* orthorhombic CrF8Mn2Sr (Cmmm): hybrid DFT (HSE06) high-frequency dielectric constant 2.19, refraction index 1.48, birefringence Δn 0.039, normal-incidence reflectivity from ε∞ 0.037, clamped-ion polarisability 11.9 Å³ per formula unit
* orthorhombic Ge2SSe (Pmc2_1): r2SCAN+rVV10 and r2SCAN maximum squared thickness-shear coupling factor 1.8 %, thin-film piezo coefficient e31f (max.) 0.20 C/m2, highest figure of merit for piezoelectric energy harvesting 0.2 GPa
* orthorhombic B5F3O7Sr (Cmc2_1): DFT (r2SCAN) wavenumber ν̃ of the most intense IR line 1023 cm⁻¹, highest infrared intensity among the vibrational modes 1878 km/mol, total infrared intensity 12546 km/mol, frequency of the highest polar LO mode 1492 cm⁻¹
* MnP-type ZrTe (Pnma), at 300 K: DFT (r2SCAN) force from third-order IFCs as % of that from second-order IFCs at classical thermal displacements 17, four-phonon scattering as a percentage of all scattering of heat-carrying phonons 4, 100 × κC/(κP + κC) 1
* half-Heusler BiPtSc, valence-band holes: r2SCAN + spin-orbit coupling (remark: The undoped crystal's own electrons and holes change the coefficient by 10 μV/K or more up to 10¹⁹ per cm³ at 300 K, up to 10²⁰ at 600 K and up to 10²⁰ at 900 K, and the second set's often at heavier doping and lower temperature too. Those values, of which some even have their sign reversed, hang on the gap, and on giving electrons and holes the same relaxation time. HSE06 gives these bands no gap) thermoelectric power at 300 K and a carrier density of 1e+18 cm⁻³ 17 μV K⁻¹, thermoelectric power at 300 K and a carrier density of 1e+19 cm⁻³ 104 μV K⁻¹, thermoelectric power at 300 K and a carrier density of 1e+20 cm⁻³ 75 μV K⁻¹, thermoelectric power at 300 K and a carrier density of 1e+21 cm⁻³ 24 μV K⁻¹
* Al2Si2O7 (C2/c): DFT (r2SCAN) static k value 6.4
* SnS2 (R-3m), at 300 K: r2SCAN+rVV10 median group speed of heat-carrying modes in the direction of poorest heat conduction 1.4 km s⁻¹, median τ of heat-carrying phonons along the direction of lowest κ 52 ps
* IrSF (R3m): r2SCAN+rVV10 mean Ir on-site force constant 388 N/m, mean S on-site force constant 296 N/m, mean F on-site force constant 79 N/m
* orthorhombic Fe2RbS3 (Cmcm), T = 600 K: DFT (r2SCAN) median mean free path of heat carriers 4.0 nm, thermal-conductivity-weighted median phonon group velocity 2.1 km s⁻¹, median lifetime of heat-carrying phonons 1.6 ps
* monoclinic FeLa4OS6 (Cm), T = 300 K: DFT (r2SCAN) wavenumber below which modes carry 50% of the heat in a polycrystal with 100 nm grains 37 cm⁻¹, wavenumber below which modes carry 90% of the heat in a polycrystal with 100 nm grains 141 cm⁻¹
* tetragonal CaCl2H2Yb (P4mm), T = 300 K: DFT (r2SCAN) a-axis lattice thermal conductivity of a single 100 nm grain 2.8 W/(m K), κL ∥ b (within one 100 nm grain) 2.8 W/(m K), κL along c in a single 100 nm grain 0.86 W/(m K)
* rhombohedral HfLa2O6Sr (R3), T = 600 K: DFT (r2SCAN) force from third-order IFCs as % of that from second-order IFCs at classical thermal displacements 22, four-phonon scattering as a percentage of all scattering of heat-carrying phonons 7, 100 × κC/(κP + κC) 21